Simulation summary

## GaNaP(0001) slab (#164)
r2SCAN results
surface energy: 0.14 J/m2

## half-Heusler CoTiSb(331) slab, spin polarization neglected
r2SCAN results
remark: may be polar
surface energy: 2.08 J/m2

## α-NaSbS₂(111) slab
r2SCAN+rVV10 results
surface energy: 0.38 J/m2

## Sr2Sn(OH)8 (P21/c), (100) surface
r2SCAN+rVV10 results
surface energy: 0.47 J/m2

## Ni₄Co₄Fe(211) slab (#139)
r2SCAN results
surface energy: 2.56 J/m2

## CaRb₂F₄(100) slab (#139)
r2SCAN+rVV10 results
surface energy: 0.43 J/m2

## Zr₉S₂(001) slab (#141)
r2SCAN results
surface energy: 1.50 J/m2

## MgKP(0001) slab (#194)
r2SCAN results
surface energy: 0.38 J/m2

## SnTi₂CaO₆(100) slab (#26)
r2SCAN results
surface energy: 0.52 J/m2

## C36 Zn₂Nb(202̄3) slab
r2SCAN results
surface energy: 2.12 J/m2

## chalcopyrite-ordered Ga₂SbAs(102) slab
r2SCAN results
surface energy: 0.62 J/m2

## Zn₂Ir₃Si(001) slab (#65)
r2SCAN results
surface energy: 2.17 J/m2

## YGa2 (P6/mmm), (11-20) surface
r2SCAN+rVV10 results
surface energy: 1.57 J/m2

## Zn₅Ni₄La₂(133) slab (#69), spin polarization neglected
r2SCAN results
surface energy: 1.16 J/m2

## Rh₃Ru₂FeSc₂B₂(100) slab (#55)
r2SCAN results
surface energy: 2.45 J/m2

## GaNi₃Ta₂(112̄1) slab (#194)
r2SCAN results
surface energy: 2.55 J/m2

## W₂Zr(100) slab (#227)
r2SCAN results
surface energy: 3.34 J/m2

## Al₁₃Mn₂(001) slab (#2)
r2SCAN results
remark: perhaps lowered by a distortion
surface energy: 1.05 J/m2

## Sc4Ru7Ge6 (Im-3m), (211) surface
LDA results
surface energy: 2.02 J/m2

## CdAg₂SiS₄(110) slab (#31)
r2SCAN+rVV10 results
surface energy: 0.41 J/m2

## GeTe2 (I-42d), (103) surface
r2SCAN+rVV10 results
surface energy: 0.42 J/m2

## Fe₅B₃(114) slab (#140)
r2SCAN results
surface energy: 2.72 J/m2

## Pd₉Si₂(011) slab (#62)
r2SCAN results
surface energy: 1.61 J/m2

## RhV₂C(101̄0) slab (#194)
r2SCAN results
surface energy: 2.39 J/m2

## MnCd₂Te₃(100) slab (#119)
r2SCAN results
surface energy: 0.32 J/m2

## Ta₃NaN₅(001) slab (#63)
r2SCAN results
surface energy: 1.30 J/m2

## GaNi₃Mn(100) slab (#71)
r2SCAN results
surface energy: 1.93 J/m2

## In2GeI8 (C2/m), (11-1) surface
r2SCAN+rVV10 results
surface energy: 0.23 J/m2

## CuAsTe(011) slab (#62)
r2SCAN+rVV10 results
surface energy: 0.50 J/m2

## HfPtGa (P-62c), (10-11) surface
r2SCAN results
surface energy: 1.92 J/m2

## Rh₃NiHo₄(010) slab (#47), spin polarization neglected
r2SCAN results
surface energy: 1.36 J/m2

## ScLiCs₂Cl₆(0001) slab (#166)
r2SCAN results
surface energy: 0.22 J/m2